Calculated properties

* La8PdSn2, (001) film, about 13 Å thick (on the ordered crystal's own axes): DFT (r2SCAN) E_vac − EF 2.93 eV
* Ta-W-Mo compound Ta3W2Mo3 in #71, (010) face, 9.0 Å thin film: DFT-PBEsol E_vac − EF 4.70 eV